DFT results

Q: What does HSE give for the (As_B + C_As) complex in c-BAs (remark: As_B–C_As(0) can rearrange into a lower defect; As_B–C_As can rearrange into a lower defect)?
A: The total magnetic moment in charge state 0 is 1 μ_B.

Task: estimate the HSE result for C on O's site next to a vacancy of O in monoclinic HfO2 (P21/c) (remark: C_O–v_O(+8) may not be converged).
Answer: total magnetic moment in charge state +8 0 μ_B

Q: What does HSE give for Ge on Si's site next to a vacancy of Si in diamond cubic Si (Fd-3m) (remark: the host may rearrange around Ge_Si–v_Si(-2))?
A: The total magnetic moment in charge state -2 is 0 μ_B.

Q: What does HSE give for the (Ga_Mg + Li_Mg) complex in MgO (Fm-3m)?
A: The total magnetic moment in charge state +1 is 1 μ_B, the total magnetic moment in charge state 0 is 0 μ_B and the total magnetic moment in charge state -2 is 0 μ_B.

Q: What does HSE give for the (B_Si + N_O) complex in alpha-quartz SiO2 (remark: B_Si–N_O(+2) has rearranged away from the named sites; the host may rearrange around B_Si–N_O(+2))?
A: The total magnetic moment in charge state +2 is 0 μ_B.

Task: estimate the HSE result for the (N_O + V_Al) complex in theta-Al2O3 (remark: N_O–v_Al(+4) may not be converged; N_O–v_Al can rearrange into a lower defect).
Answer: total magnetic moment in charge state +4 0 μ_B

Q: What does HSE give for a N_Te center in ZnTe (F-43m)?
A: The total magnetic moment in charge state -1 is 0 μ_B.

Q: What does HSE give for the (H_i + H_i) complex in cubic InP (F-43m)?
A: The total magnetic moment in charge state +2 is 0 μ_B and the total magnetic moment in charge state 0 is 0 μ_B.

Q: What does HSE give for the (V_B + V_N) complex in hexagonal BN?
A: The total magnetic moment in charge state 0 is 0 μ_B and the total magnetic moment in charge state -1 is 1 μ_B.

Task: estimate the HSE result for Si on Hf's site next to a vacancy of Hf in HfZrO4 (Pc) (an ordered alloy) (remark: the host may rearrange around Si_Hf–v_Hf(-1)).
Answer: total magnetic moment in charge state -1 1 μ_B

Task: estimate the HSE result for the (Sn_In + Sn_In) complex in bixbyite In2O3 (Ia-3).
Answer: total magnetic moment in charge state +2 0 μ_B

Q: What does HSE give for an Al_Ti center in tetragonal SrTiO3 (I4/mcm) (remark: sensitive to the host's soft mode; the perfect host can distort, which the reference lacks)?
A: The total magnetic moment in charge state +1 is 2 μ_B and the total magnetic moment in charge state -1 is 0 μ_B.

Task: estimate the HSE result for the (Ca_Al + Li_Al) complex in w-AlN (remark: the host may rearrange around Ca_Al–Li_Al(+1)).
Answer: total magnetic moment in charge state +1 2 μ_B

Q: What does HSE give for the (C_Ga + Li_Ga) complex in wurtzite GaN (remark: the host may rearrange around C_Ga–Li_Ga(+2))?
A: The total magnetic moment in charge state +2 is 1 μ_B.

Q: What does HSE give for the (Cl_O + Cl_O) complex in β-Ga2O3 (C2/m)?
A: The total magnetic moment in charge state +2 is 0 μ_B.

Task: estimate the HSE result for Al on Ga's site next to a vacancy of Ga in InGaZnO4 (P2/m) (an ordered alloy) (remark: the host may rearrange around Al_Ga–v_Ga(0); Al_Ga–v_Ga can rearrange into a lower defect).
Answer: total magnetic moment in charge state 0 1 μ_B

Q: What does HSE give for the (N_As + S_As) complex in zinc blende GaAs?
A: The total magnetic moment in charge state +1 is 0 μ_B.

Task: estimate the HSE result for the (O_C + S_C) complex in C (Fd-3m) (remark: O_C–S_C(-2) has rearranged away from the named sites).
Answer: total magnetic moment in charge state -2 0 μ_B

Task: estimate the HSE result for a V_N center in sinoite (Si2N2O) (remark: v_N(+3) can rearrange into a lower defect; v_N can rearrange into a lower defect).
Answer: total magnetic moment in charge state +3 0 μ_B

Q: What does HSE give for the (Ga_Si + O_C) complex in 4H-SiC (P6_3mc)?
A: The total magnetic moment in charge state +1 is 0 μ_B, the total magnetic moment in charge state 0 is 1 μ_B and the total magnetic moment in charge state -1 is 0 μ_B.

Task: estimate the HSE result for the (Mg_Si + Si_N) complex in beta-Si3N4.
Answer: total magnetic moment in charge state +3 0 μ_B, total magnetic moment in charge state +1 0 μ_B, total magnetic moment in charge state 0 1 μ_B, total magnetic moment in charge state -1 0 μ_B, total magnetic moment in charge state -2 1 μ_B and total magnetic moment in charge state -3 0 μ_B

Q: What does HSE give for the (B_Ge + Li_i) complex in diamond-cubic Ge?
A: The total magnetic moment in charge state 0 is 0 μ_B.

Task: estimate the HSE result for the (La_Hf + Y_Hf) complex in zircon-type HfSiO4.
Answer: total magnetic moment in charge state 0 2 μ_B, total magnetic moment in charge state -1 1 μ_B and total magnetic moment in charge state -2 0 μ_B

Task: estimate the HSE result for the (Cd_Ga + H_i) complex in zinc blende GaP.
Answer: total magnetic moment in charge state 0 0 μ_B and total magnetic moment in charge state -2 0 μ_B

Task: estimate the HSE result for the (Re_W + H_i) complex in 2H-WS2 (P6_3/mmc).
Answer: total magnetic moment in charge state +2 0 μ_B and total magnetic moment in charge state 0 0 μ_B

Task: estimate the HSE result for N on O's site next to a vacancy of O in wurtzite ZnO (P63mc).
Answer: total magnetic moment in charge state +2 1 μ_B, total magnetic moment in charge state +1 0 μ_B and total magnetic moment in charge state -1 0 μ_B

Q: What does HSE give for the (Hf_La + H_i) complex in hexagonal La2O3 (remark: a level of Hf_La–H_i(-1) may be missing)?
A: The total magnetic moment in charge state -1 is 1 μ_B.

Task: estimate the HSE result for P on S's site next to a vacancy of S in 2H-MoS2 (P63/mmc).
Answer: total magnetic moment in charge state 0 1 μ_B and total magnetic moment in charge state -1 0 μ_B

Q: What does HSE give for La on Zr's site next to interstitial H in monoclinic ZrO2 (P21/c)?
A: The total magnetic moment in charge state +1 is 1 μ_B, the total magnetic moment in charge state 0 is 0 μ_B and the total magnetic moment in charge state -2 is 0 μ_B.

Task: estimate the HSE result for a Ca_La center in rhombohedral perovskite LaAlO3.
Answer: total magnetic moment in charge state +1 2 μ_B, total magnetic moment in charge state 0 1 μ_B and total magnetic moment in charge state -1 0 μ_B

Q: What does HSE give for the (O_F + V_Ca) complex in CaF2 (Fm-3m) (remark: O_F–v_Ca(-3) may not be converged; O_F–v_Ca can rearrange into a lower defect)?
A: The total magnetic moment in charge state -3 is 0 μ_B.